We ran r²SCAN on Ca2(CN2)F2 [No. 164] (at 600 K) and found that its lattice thermal conductivity κL of an individual 100 nm crystallite along the a axis is 3.4 W m⁻¹ K⁻¹, its κL ∥ b (within one 100 nm grain) is 3.4 W m⁻¹ K⁻¹ and its c-axis lattice thermal conductivity of a single 100 nm grain is 2.3 W m⁻¹ K⁻¹. We ran r²SCAN on TaW [Imma] and found that its electron-phonon coupling parameter λep is 0.34, its proportion of the total e-ph coupling strength λ carried by the three lowest-lying branches is 34 %, its superconducting transition temperature is 0.00 K, its superconducting critical temperature Tc (anisotropic calculation) is 0.00 K, its Sommerfeld constant γ including the electron-phonon factor (1 + λ) is 4.1 mJ/(K² mol of formula units) and its total density of states at EF (spin up + spin down) is 0.65 per eV per atom.